| formula | system | theory | remark | result |
|---|---|---|---|---|
| H$_3$PO$_4$-assisted hydrolysis of the Si–N bond in the silicon nitride cluster model Si(NH$_2$)F$_2$-NH$_2$ in aqueous solution | associative pathway, 3 additional explicit waters, etchant concentration 1 mol/L | PBE0-D3(BJ)/SMD//B3LYP-D4 | this method missed its lab check; in ωB97M-V/SMD it lies below a neighboring minimum, so is no barrier from that side | fourth transition-state free energy with respect to infinitely separated reactants (hydrogen transfer, 25 °C) -85.5 kJ/mol |
| aqueous cleavage of the Si-O bond of Si(OH)3-OGe(OH)3 (a cluster model of SiGe's oxide) by water (helped by H3PO4) | associative pathway, 3 additional explicit waters, etchant concentration 1 mol/L | r²SCAN-D4/SMD//B3LYP-D4 | this method missed its lab check | ΔG$_{TS4}$ relative to the sum of the isolated reactants (Si-O scission, T = 25 °C) 67.0 kJ/mol; ΔG$_{PC}$ relative to isolated reactants (T = 25 °C) 9.1 kJ/mol |
| Si–N bond cleavage in Si(NH$_2$)$_2$F-N(SiH$_3$)$_2$ (silicon nitride cluster model) via acid hydrolysis with aqueous H$_3$O⁺ | associative pathway, 3 additional explicit waters, etchant concentration 1 mol/L | ωB97M-V/SMD//B3LYP-D4 | this method missed its lab check | relative Gibbs energy of TS4 (Si-O bond forming, 25 °C, separated reactants = 0) -42.4 kJ/mol; G(INT4, adduct) − G(separated reactants) at 25 °C -56.2 kJ/mol; relative Gibbs free energy of TS5 (3 H transfers, 25 °C, separated reactants = 0) -11.4 kJ/mol; Gibbs free energy of the fifth intermediate (adduct) relative to the separated reactants at 25 °C -62.8 kJ/mol; TS6 Gibbs energy vs. free reactants (Si-N bond rupture, 25 °C) -49.7 kJ/mol; ΔG$_{PC}$ relative to isolated reactants (T = 25 °C) -94.8 kJ/mol |
| the aqueous cleavage of the Si-N bond of SiF3-N(SiH3)2 (a cluster model of silicon nitride) by HF2⁻ with NH4⁺ | 3 further explicit waters, etchant at 1 mol/L, its parts already together, associative path | ωB97M-V/SMD//B3LYP-D4 | this method missed its lab check | ΔG$_{TS4}$ relative to the sum of the isolated reactants (Si-N scission, T = 25 °C) -50.8 kJ/mol; ΔG$_{PC}$ relative to isolated reactants (T = 25 °C) -71.5 kJ/mol |
| H$_2$SO$_4$-assisted hydrolysis of the Si–N bond in the silicon nitride cluster model Si(NH$_2$)$_3$-N(SiH$_3$)$_2$ in aqueous solution | associative mechanism, 3 additional explicit waters, preformed etchant complex at 1 mol/L | ωB97M-V/C-PCM//B3LYP-D4 | this method missed its lab check | ΔG$_{TS4}$ relative to the sum of the isolated reactants (Si-N scission, T = 25 °C) -31.7 kJ/mol; ΔG$_{PC}$ relative to isolated reactants (T = 25 °C) -123.1 kJ/mol |
| the aqueous cleavage of the Si-N bond of SiF3-NH2 (a cluster model of silicon nitride) by HF2⁻ | 3 further explicit waters, etchant at 1 mol/L, associative path | r²SCAN-D4/SMD//B3LYP-D4 | this method missed its lab check | TS4 free energy referenced to the infinitely separated reactants (Si–N bond rupture and H transfer, 25 °C) -37.6 kJ/mol; ΔG$_{PC}$ relative to isolated reactants (T = 25 °C) -108.5 kJ/mol |
| the aqueous cleavage of the Si-O bond of SiF3-OSiH3 (a cluster model of SiO2) by H2F3⁻ | 3 further explicit waters, etchant at 1 mol/L, associative path | LC-ωPBE-D3(BJ)/SMD//B3LYP-D4 | this method missed its lab check | ΔG$_{TS4}$ relative to the sum of the isolated reactants (Si-O scission, T = 25 °C) -5.8 kJ/mol; ΔG$_{PC}$ relative to isolated reactants (T = 25 °C) -29.8 kJ/mol |
| aqueous cleavage of the Sn-O bond of Sn(OH)3-OGa(OH)2(H2O) (a cluster model of an oxide of In, Ga, Zn or Sn, such as IGZO or ITO) by H3PO4 | explicit solvation by 3 further H2O, 1 mol dm⁻³ etchant, mechanism in which the metal first coordinates the new ligand | ωB97M-V/C-PCM//B3LYP-D4 | this method missed its lab check; in ωB97M-V/SMD it lies below a neighboring minimum, so is no barrier from that side; includes the metal's uptake of water; the metal may hold too few waters; forms with a further bridge, which can be much lower, were left out | ΔG$_{TS4}$ relative to the sum of the isolated reactants (Sn-O scission, T = 25 °C) -38.5 kJ/mol |
| H$_3$PO$_4$-assisted hydrolysis of the Si–N bond in the silicon nitride cluster model SiF$_3$-NHSiH$_3$ in aqueous solution | associative pathway, 3 additional explicit waters, etchant concentration 1 mol/L | ωB97M-V/SMD//B3LYP-D4 | this method missed its lab check; in ωB97M-V/SMD it lies below a neighboring minimum, so is no barrier from that side | fourth transition-state free energy with respect to infinitely separated reactants (hydrogen transfer, 25 °C) -31.0 kJ/mol |
| the aqueous cleavage of the Ti-O bond of Ti(OH)3-OTi(OH)3 (a cluster model of TiO2) by H3PO4 | 3 further explicit waters, etchant at 1 mol/L, a path on which the metal first binds the new group | r²SCAN-D4/SMD//B3LYP-D4 | this method missed its lab check; in ωB97M-V/SMD it lies below a neighboring minimum, so is no barrier from that side; includes the metal's uptake of water; the metal may hold too few waters; forms with a further bridge, which can be much lower, were left out | ΔG$_{TS4}$ relative to the sum of the isolated reactants (Ti-O scission, T = 25 °C) 0.9 kJ/mol |
| the aqueous cleavage of the Si-N bond of Si(OH)2F-NHSiH3 (a cluster model of silicon nitride) by water | 3 further explicit waters, in pure water, associative path | DLPNO-CCSD(T)/CBS//B3LYP-D4 plus ωB97M-V/SMD solvation | this method missed its lab check | ΔG$_{TS4}$ relative to the sum of the isolated reactants (Si-N scission, T = 25 °C) 14.1 kJ/mol; ΔG$_{PC}$ relative to isolated reactants (T = 25 °C) -17.7 kJ/mol |
| the aqueous cleavage of the Si-O bond of Si(OH)F2-OSiH3 (a cluster model of SiO2) by F⁻ | 3 further explicit waters, etchant at 1 mol/L, associative path | ωB97M-V/C-PCM//B3LYP-D4 | this method missed its lab check | ΔG$_{TS4}$ relative to the sum of the isolated reactants (Si-O scission, T = 25 °C) 26.9 kJ/mol; ΔG$_{PC}$ relative to isolated reactants (T = 25 °C) -12.8 kJ/mol |